Calculated properties

formula  symmetry  case  theory  remark  result
HfO₂(001) (monoclinic, hydroxylated, 7.6 bridging OH/nm²)  -  band of the bend of OH bonded to two Hf (mixed with the Hf-O stretch of OH bonded to two Hf; the 3rd highest in wavenumber of 3 such; one mode per cell) at the reacting site after the step O-H* + O-MoO2Cl* → (O)2MoO2* + HCl (earlier: MoO2Cl2 binds at O-H and loses Cl as HCl), 1.1 nm² per periodic cell  PBEsol  not checked against measurements; the product may have lower forms; less sure, as it couples to atoms that were held  IR intensity per cell from the dynamic dipole normal to the surface 13 km/mol
theta-alumina  -  Si-for-Al substitution, charge 0, spin 1/2, on the Al site with 4 O at a mean 1.77 Å, about C1 symmetry, nucleus: Si with 4 O at 1.69 to 1.75 Å, part of the defect and with the most spin  PBEsol on HSE06 geometries  this charge is never the stable one  Voronoi spin population of the atom 0.326 electrons
NH₂N(a) → NH₂(a) + N(a) on the Rh(100) facet  -  -  r2SCAN+rVV10//rev-vdW-DF2  the same calculation in rev-vdW-DF2 missed its lab check  reaction barrier measured from the adsorbed reactant 0.70 eV
gaseous AsCl  -  name: arsenic monochloride  binary-encounter-Bethe (BEB) theory on G0W0 levels//ωB97X-D3(BJ)  not checked against measurements  kiz (Maxwellian, Te = 2 eV) 3.4e-16 m³/s; kiz (Maxwellian, Te = 3 eV) 2.4e-15 m³/s; kiz (Maxwellian, Te = 5 eV) 1.4e-14 m³/s; kiz (Maxwellian, Te = 10 eV) 6.4e-14 m³/s
molybdenum monocarbide (MoC)  P6̄m2  dissolved In, chemical potentials bounded by the elemental phases or spontaneous vacancy formation, competing compounds not considered  optB86b-vdW on r2SCAN geometries  the same calculation in r2SCAN missed its lab check; this route is in doubt  equilibrium Ea for Mo-vacancy-assisted diffusion from the ground-state site, Mo-rich 8.88 eV; activation energy for C-vacancy-mediated diffusion at equilibrium under Mo-rich conditions, referenced to the most stable site 7.18 eV; activation energy for Mo-vacancy-mediated diffusion at equilibrium under C-rich conditions, referenced to the most stable site 8.43 eV; equilibrium Ea for C-vacancy-assisted diffusion from the ground-state site, C-rich 8.53 eV
cleavage of the Si–O bond by aqueous HF₂⁻ in the SiF₃-OSi(OH)₃ cluster model of SiO₂  -  extra explicit waters: 2, etchant: 1 M, mechanism: associative  ωB97M-V/SMD//B3LYP-D4  this method missed its lab check  G_rel of the reactant complex (RC) at 25 °C, with the infinitely separated reactants set to zero -0.6 kJ/mol; ΔG(INT1, adduct) at 25 °C relative to separated reactants -31.7 kJ/mol; Gibbs free energy of TS2 (Si–F bond formation with H transfer) relative to the separated reactants at 25 °C -6.0 kJ/mol; G(INT2, adduct) − G(separated reactants) at 25 °C -26.9 kJ/mol; Int3 adduct free energy vs. free reactants (25 °C) -46.6 kJ/mol; G(TS4) − G(separated reactants) for Si-O cleavage at 25 °C -28.9 kJ/mol
β-Si₃N₄(0001) with 6.0 × 10^14 cm⁻² NH₂ and 6.0 × 10^14 cm⁻² NH  -  etch step (*N)SiF3 + CF4(g) → *N(CF3) + SiF4(g) (CF4 breaking the last Si-N back bond; once the site has reacted with 2 HF; the site also has a dative bond), 1.50 nm² slab cell  RPBE//r2SCAN+rVV10  not checked against measurements; the reference surface relaxed to a lower form  adsorption energy before reaction (negative if bound) 0.15 eV; reaction energy from the separated reactants to the separated products -0.30 eV
the transition state of the gas-phase reaction Ru(C2H5)Cp(CO)2 + SiH3OH → Ru(OSiH3)Cp(CO)2 + C2H6  -  singlet path, step 1 of 2; second reactant: a molecular model of a lone silanol, in its smallest model; surface modeled: silica  ωB97X-D3(BJ)  -  r(Ru–C) of the scissile bond 2.41 angstrom; Ru-C Mayer bond order (bond broken by the reaction) 0.47; r(H–O) of the scissile bond 1.57 angstrom; H-O Mayer bond order (bond broken by the reaction) 0.18; distance between the Ru and O atoms that become bonded in the reaction 2.94 angstrom; Ru–O Mayer BO (bond made in the reaction) 0.06
cubic gallium arsenide  -  pair made of an interstitial H atom and an As vacancy, magnetic moment 0 μB in charge state 0 and 1 μB in charge state -1, metastable configuration in charge states 0 and -1  HISS  one charge is never the lowest (negative U); such barriers missed their lab check, and real ones can be far lower  classical thermal barrier for electron capture from the 1D configuration-coordinate model, starting charge state 0 0.03 eV
monoclinic zirconia  P2₁/c  Ir-for-Zr substitution, net magnetization 1 μB (q = 0), 0 μB (q = -1)  HSE06  such values missed their lab check  E(q = 0, Req of q = -1) − E(q = 0, Req of q = 0) 0.82 eV; electron–phonon coupling strength (Huang–Rhys factor) in charge state 0, from the geometry of charge state -1 15; effective mode energy in charge state 0, one-dimensional 0/-1 configuration coordinate 46 meV; E(q = -1, Req of q = 0) − E(q = -1, Req of q = -1) 0.82 eV; electron–phonon coupling strength (Huang–Rhys factor) in charge state -1, from the geometry of charge state 0 15; effective mode energy in charge state -1, one-dimensional 0/-1 configuration coordinate 45 meV
the reaction Al(N(CH3)2)3I* → Al(N(CH3)2)2I* + N(CH3)2* on Al/Cu-terminated θ-CuAl2(101)  -  -  optB88-vdW//rev-vdW-DF2  this method puts whole depositions too far uphill  reaction energy relative to isolated adsorbed species, without coadsorbate interactions -0.61 eV
zb-ZnO (F-43m) (110) free-standing film of 10 cation layers  -  hkl for a 4.5 × 4.5 × 4.5 Å cell, 2×2 in-plane cell, +3 H₂O per face per 58 Å²  one-shot HSE06 on r2SCAN+rVV10 orbitals and geometries  the same calculation in r2SCAN+rVV10 missed its lab check  surface energy (mean of both faces, relative to the crystal and free H2O at 0 K) 0.1 J m⁻²; reaction energy per H₂O taken up by the bare film (negative if exothermic) -1.157 eV
gaseous Co(CO)(NO)(N2)  -  name: carbonyl(dinitrogen)(nitrosyl)cobalt  binary-encounter-Bethe (BEB) theory on G0W0 levels//ωB97X-D3(BJ)  not checked against measurements; spin-contaminated  maximum total electron ionization cross section σ_max 13.5 Å²; E(σ_max) for electron-impact ionization 100 eV
amorphous InGaZnO₄ with 6.9 OH/nm²  -  band of the Si-H stretch of SiH2 bonded to N and O (the higher in wavenumber of 2 such; one mode per cell) at the reacting site before the step O-H* + O-SiH2(NHtBu)* → (O)2SiH2* + tBuNH2 (earlier: SiH2(NHtBu)2 binds at O-H and loses NHtBu as tBuNH2), 1.2 nm² per periodic cell  rev-vdW-DF2  one small patch, and a learned potential made the glass  mean length of the bonds involved in the stretch 1.487 angstrom
In-Zn-O in the amorphous phase (In:Zn at. ratio 5:1)  -  O atom (bonded to 3 In and 2 Zn; 2.85 Å from the defect) at interstitial H (charge -1; as H on metal; nearest metals In at 1.8 Å, In at 1.9 Å, Zn at 2.2 Å, Zn at 3.5 Å and In at 3.5 Å)  r2SCAN  such values missed their lab check; a learned potential made the glass; usually not the lowest form at this charge  ¹⁷O quadrupole coupling constant (C_Q) 1.45 MHz; quadrupolar asymmetry parameter ηQ 0.30
cubic gallium phosphide  -  pair made of an interstitial H atom and a P vacancy, charge +1, spin 1/2, about Cs symmetry, nucleus: Ga with 1 H at 1.60 Å and 3 P at 2.35 to 2.36 Å, 3.91 Å from the atom with the most spin  PBEsol on HSE06 geometries  this charge is never the stable one  Voronoi spin population of the atom 0.036 electrons
RuOF₄ adsorbed on Ru(0001) with an H precoverage of 11.8 nm⁻²  -  slab cell with a surface area of 1.02 nm²  optB88-vdW//rev-vdW-DF2  the same calculation in rev-vdW-DF2 missed its lab check on clean surfaces  energy of adsorption (negative = exothermic) -3.12 eV; change in adsorption energy relative to the clean surface (positive = weaker binding) 1.57 eV
gaseous SeH(NiPr2)  -  name: (diisopropylamido)hydridoselenium  ωB97M-V//ωB97X-D3(BJ)  -  N 2p contribution to the hole orbital after ionisation without geometry relaxation 69 %; C 2p contribution to the hole orbital after ionisation without geometry relaxation 16 %; H 1s contribution to the hole orbital after ionisation without geometry relaxation 8 %; RMS radius of the orbital vacated by vertical ionization 1.6 angstrom
ferroelectric o-phase (Pca21) Hf₀.₅Zr₀.₅O₂ (001) layer between two grounded O-terminated RuO₂ (100) contacts  -  8 cation planes thick, ordered alloy, rutile RuO2 strained to fit the film, abrupt single-domain model, polarization counted from cubic fluorite, with 1/2 O added and 1/2 H added for each outermost cation at its top interface, polarized toward the top interface, planes counted from the interface that the polarization points away from  r2SCAN+rVV10  not checked against measurements  electronic density of states D(EF) in cation layer 1 0.049 per eV per cation; electronic density of states D(EF) in cation layer 2 0.0032 per eV per cation; electronic density of states D(EF) in cation layer 3 0.00046 per eV per cation; electronic density of states D(EF) in cation layer 4 3.7e-05 per eV per cation; electronic density of states D(EF) in cation layer 5 2.9e-05 per eV per cation; electronic density of states D(EF) in cation layer 6 0.00021 per eV per cation
HfS₂ (P-3m1) with 11.1% Nb substitution for Hf (1.7×10²¹ cm⁻³)  -  neutral dopants periodically arranged in the layered bulk, cell fixed to the undoped r2SCAN+rVV10 one, spin-orbit interaction omitted  HSE06 on r2SCAN+rVV10 geometries  not checked against measurements; its carriers are neither clearly free nor bound  computed ⟨E⟩ of the 3rd-lowest majority-spin impurity band in the gap w.r.t. the valence band top 1.80 eV; computed bottom of the third-lowest majority-spin impurity band in the gap (above the valence band edge) 1.57 eV; computed top of the third-lowest majority-spin impurity band in the gap (above the valence band edge) 1.88 eV; fractional occupation of the third-lowest majority-spin gap-state band 0.0 %; share on Nb of the third-lowest majority-spin impurity band in the gap 53 %; share on Nb's neighbors of the third-lowest majority-spin impurity band in the gap 12 %
TiN(100) with each replaced N exchanged for 2 O, 5.6 per nm², starting from the bare surface  -  recoil ejection of TiO from the surface, outward normal kick, whole TiO moiety with shared ligands, anchored by 3 Ti-N, 2 Ti-O and 1 O-Ti bonds, Ti 1.77 Å below the highest atom, 0.71 nm² cell, 0 K  r2SCAN+rVV10 on r2SCAN geometries  not checked against measurements  E_removal (neutral TiO to infinite separation, unrelaxed) 9.57 eV
YAl3N4  Cm  Re on Y's site, an ordered alloy  r2SCAN with HSE06 band edges  a charge may not be stable; the carriers may be the host's own  max. stable charge state q 4 e
zirconium disilicide (ZrSi₂)  Cmcm  Pd diffusion by exchange with a vacancy, Si-site substitution with a V_Si partner, c < a < b setting  PBEsol on r2SCAN geometries  the same calculation in r2SCAN missed its lab check  diffusion activation energy at constant vacancy concentration 1.71 eV
SiO₂/Si(110) stack  -  interstitial H (charge +1; 0.1 Å into the amorphous SiO2 from the interface; nearest its centre are H at 0.0 Å, Si at 1.5 Å and O at 2.3 Å) in a stack  PBEsol on HSE06 geometries  atoms' shifts narrowly missed their lab check; one small model of the interface  defect-induced Si 2p BE shift in the initial-state approximation (one atom, 1.5 Å from the defect center) 0.70 eV; defect-induced O 1s BE shift in the initial-state approximation (one atom, 2.3 Å from the defect center) 0.30 eV; defect-induced O 1s BE shift in the initial-state approximation (one atom, 2.5 Å from the defect center) 2.37 eV; defect-induced O 1s BE shift in the initial-state approximation (one atom, 2.8 Å from the defect center) 0.91 eV; defect-induced Si 2p BE shift in the initial-state approximation (one atom, 2.9 Å from the defect center) 1.19 eV; defect-induced initial-state Si 2p binding-energy shift averaged over 2 atoms 3.1 Å from the defect center 0.36 eV
bimolecular gas-phase exchange NbCl₅ + Ga(CH₃)₃ → Nb(CH₃)Cl₄ + Ga(CH₃)₂Cl  -  -  collision theory for hard spheres 5 Å across  not checked against measurements; no saddle was found, and the real rate may be far lower  decadic logarithm of an upper limit on the reaction rate constant in cm³ per molecule per second at 100 °C in the high-pressure limit -9.6; decadic logarithm of an upper limit on the reaction rate constant in cm³ per molecule per second at 200 °C in the high-pressure limit -9.6; decadic logarithm of an upper limit on the reaction rate constant in cm³ per molecule per second at 300 °C in the high-pressure limit -9.5; decadic logarithm of an upper limit on the reaction rate constant in cm³ per molecule per second at 400 °C in the high-pressure limit -9.5
bixbyite indium oxide  Ia3̄  Cd-for-In substitution, charge +1, spin 1, on the In site with 6 O at a mean 2.19 Å, about C2 symmetry, nucleus: In with 6 O at 2.15 to 2.27 Å, 2.27 Å from the atom with the most spin, mean of 2 alike  PBEsol on HSE06 geometries  a lower, rearranged state exists  CQ(¹¹⁵In) 154 MHz; Voronoi spin population of the atom -0.004 electrons
adsorbed SiH₂Cl on the Si-terminated tetragonal-phase MoSi₂(112) slab with a preadsorbed (CH₃)₃CN coverage of 2.4 nm⁻²  -  slab cell with a surface area of 1.65 nm²  RPBE//rev-vdW-DF2  the same calculation in rev-vdW-DF2 missed its lab check on clean surfaces; an adsorbed state may be short-lived; the clean surface's cell may differ in width  change in adsorption energy relative to the clean surface (positive = weaker binding) 0.80 eV
α-arsenic triselenide  -  vanadium-for-As substitution, Wyckoff position 4e, coordinated by 3 Se at 2.42 Å on average  HSE06  this method missed its lab check on levels  zero-phonon energy for hole capture at a centre of charge -1 1.29 eV; relaxation energy for hole capture in charge state -1 0.29 eV; average phonon energy ⟨ħω⟩ for hole trapping at a defect of charge -1 22 meV; lower limit on the Huang–Rhys factor for hole capture by a center of charge -1 12.8; classical energy barrier for hole capture by multiphonon emission at charge -1 0.88 eV; PL peak position for radiative hole capture by the -1 charge state 1.00 eV
Ti(CH₃NCH₂)(N(CH₃)₂) adsorbed on Si/Ti-terminated Ti₅Si₃(0001)  -  -  rev-vdW-DF2  the program warned about an electronic state  longest C-N bond length in the adsorbate 1.48 angstrom
adsorbate-free W(110)  -  Ta atom (in C8H24N4Ta; bonded to 4 N, and to W of the surface) of the adsorbed product of the step Ta(NMe2)5 → Ta(NMe2)4* + NMe2*, surface coverage 0.88 nm⁻²  r2SCAN ΔSCF on r2SCAN+rVV10 geometries  its lab check passed, but had no case like this; its calibration, in a metal, may not carry over; the product may have lower forms; less sure for a transition metal in a compound  Ta 4f7/2 binding energy (referenced to the Fermi level, calibrated to one measured line) 23.90 eV
4H-silicon carbide  -  pair made of an interstitial O atom and a Ti-for-Si substitution, 4H polytype, charge -2, on the Si site with 4 C at 1.88 to 1.89 Å, atom: C with 3 Si at 1.82 to 1.90 Å and 1 Ti at 2.06 Å, 2.1 Å from the defect  HSE06 ΔSCF on r2SCAN geometries  such values missed their lab check  C 1s core-level shift relative to the same site in the perfect crystal -1.70 eV; C 1s core-level binding energy shift relative to the average over C sites in the perfect crystal -1.72 eV
zinc-blende AlAs  F-43m  Ti on Al's site, net spin 1 μB at charge 0 and 2 μB at charge -1  HSE06  such energies were too low in their lab check  vertical emission energy for radiative electron capture at charge state 0 0.27 eV; vertical optical transition energy for electron ionization at q = -1 0.54 eV; vertical optical emission energy, defect to valence band, charge -1 before capture 1.55 eV; E_abs for hole photoemission to the valence band from q = 0 (vertical) 1.81 eV